RPBE//r2SCAN+rVV10 run on clean α-Al2O3(0001), reaction AlCl3(N2H4)* + 3 H* (on O) → Al vacancy holding 3 H + AlCl3(N2H4)(g) at a top Al atom (originally bonded to 3 O), surface area of 1.37 nm² per cell (remark: not checked against measurements; a state may be metastable) finished: etch product desorption energy = 1.14 eV
PBEsol on r2SCAN+rVV10 geometries run on zero-bias junction of FE ZrO2(001) (Pca2_1) with Mo-terminated MoN(0001) on both sides, film: 8 cation layers, single domain, electrodes: NiAs-type MoN strained to film, interfaces: abrupt, polarization reference: cubic fluorite (remark: the same calculation in r2SCAN+rVV10 missed its lab check; the electrode is strained by up to 7.6%; includes any change in the interface's bonding) finished: switching-induced shift of the electron injection barrier (P away from minus toward the electrode) = -0.88 eV
r²SCAN run on amorphous In-Zn oxide (In:Zn = 1:1), O atom (bonded to 2 In and 2 Zn; 3.13 Å from the defect) at an O vacancy (charge 0; the missing O was bonded to 3 In; nearest metals In at 2.0 Å, In at 2.3 Å, In at 2.6 Å, Zn at 3.2 Å and Zn at 3.3 Å) (remark: not checked against measurements; a learned potential made the glass; it may ionize in a larger cell; with the core hole its sign may differ) finished: initial-state O 1s binding energy relative to the average for oxygen in the defect-free film = 0.25 eV, O 1s binding energy shift in the initial-state approximation, relative to the same atom without the defect = 0.15 eV
PBEsol run on single adsorbed gold atom on (111)-oriented rhodium strained 3% in biaxial tension finished: nearest Rh neighbor distance at the minimum-energy binding site = 2.65 angstrom, adatom z coordinate at its ground-state site, with the clean surface's topmost atom at z = 0 = 2.09 angstrom, net atomic charge from Bader analysis at the most stable site = -0.17 e, absolute Hirshfeld spin moment of the adatom at its most stable site = 0.00 μ_B, E_hcp − E_fcc = 0.058 eV
HSE06 run on monoclinic ZrO2 (P21/c), Tc on Zr's site, charge +1, spin 1, about C1 symmetry, nucleus: Zr with 7 O at 2.04 to 2.28 Å, 3.43 Å from the atom with the most spin (remark: hardly checked against measurements for such a metal; the isotropic part is numerically unsure by about 3 MHz; the isotropic part lacks core polarization) finished: ⁹¹Zr principal hyperfine coupling constant of smallest magnitude = -5.06 MHz, A(⁹¹Zr) principal value (middle in magnitude) = -5.59 MHz, ⁹¹Zr hyperfine interaction tensor eigenvalue of greatest magnitude = -7.57 MHz
r2SCAN+rVV10 run on wurtzite Ga0.67Sc0.33N(0001) film sandwiched between N-terminated ZrN(111) electrodes under short-circuit conditions, 8 cation layers thick, ordered alloy with zigzag minority-cation chains, rock-salt ZrN strained to match the film, abrupt single-domain model, interface with the polarization pointing toward it (remark: not checked against measurements; an electrode reconstructed) finished: interlayer spacing between the last cation layer of the film and the first electrode layer = 2.02 angstrom, intralayer buckling of the electrode's 1st layer = 0.01 angstrom, total Bader charge in the interface-side half of the electrode slab = -3.81 e/nm², mean Bader charge on the outermost nitrogen atoms of the film = -1.69 e, maximum height of the film's N atoms above its outermost cation plane = -0.53 angstrom
r2SCAN+rVV10 run on Cu5 cluster on H-terminated Si(110) (one H per top Si atom), lowest-energy structure found, unreacted with the surface (remark: this method missed its lab check; includes a change of depth between the clusters; a larger cell may hold a lower, longer shape; rests on an intact structure that is metastable against reacting with the surface) finished: single-atom removal energy, referenced to an isolated adatom on the surface = 0.24 eV
HSE06 run on sinoite (disilicon dinitride oxide), N_O-N_O complex, charge -1, spin 1/2, about Cs symmetry, nucleus: Si with 4 N at 1.70 to 1.73 Å, 1.7 Å from the atom with the most spin, mean of 2 alike (remark: this charge is never the stable one; the isotropic part lacks core polarization) finished: weakest principal silicon-29 hyperfine coupling = 31.6 MHz, intermediate-magnitude principal value of the ²⁹Si hyperfine tensor = 33.8 MHz, ²⁹Si principal hyperfine coupling constant of largest magnitude = 34.4 MHz
LAK on r2SCAN geometries run on amorphous In-Ga-Zn oxide (In:Ga:Zn = 1:3:6), O atom (bonded to 1 Ga and 2 Zn; 3.22 Å from the defect) at an O vacancy (charge 0; the missing O was bonded to 1 Ga and 3 Zn; nearest metals Ga at 1.6 Å, Zn at 1.6 Å, Zn at 2.1 Å, Zn at 2.4 Å and Ga at 3.4 Å) (remark: such values missed their lab check; a learned potential made the glass) finished: C_Q (e²qQ/h) of ¹⁷O = 4.54 MHz
HSE06 run on wurtzite gallium nitride, Li_i-Fe_Ga complex, charge 0, spin 2, about Cs symmetry, nucleus: Fe with 4 N at 1.97 to 2.15 Å and 1 Li at 2.33 Å, part of the defect and with the most spin (remark: transition-metal guests' couplings missed their lab check; the orbital term is left out, and may be large) finished: ⁵⁷Fe hyperfine coupling constant A1 (principal values A1, A2, A3 in order of increasing magnitude) = -0.02 MHz, ⁵⁷Fe hyperfine coupling constant A2 (principal values A1, A2, A3 in order of magnitude) = -15.6 MHz, largest-magnitude principal component of A(⁵⁷Fe) = -19.1 MHz, core contribution to A_iso(⁵⁷Fe) = -29.3 MHz
r2SCAN+rVV10//rev-vdW-DF2 run on adsorbed Al(CH3)3 on Pt(111) (remark: the same calculation in rev-vdW-DF2 missed its lab check; a bond is so stretched that an adsorbate may be little more than its pieces) finished: Ead (negative = bound) = -3.23 eV, formation energy w.r.t. Al(s) + CH4(g) + H2(g) = -1.05 eV
HSE06 ΔSCF on r2SCAN geometries run on HfSiO4 (I41/amd), F on O's site next to Si on Hf's site, charge -1, atom: O with 2 Si at 1.63 to 1.90 Å and 1 Hf at 2.23 Å, 1.9 Å from the defect (remark: such values missed their lab check) finished: O 1s core-electron binding energy shift (ΔCEBE) relative to the pristine lattice = -0.37 eV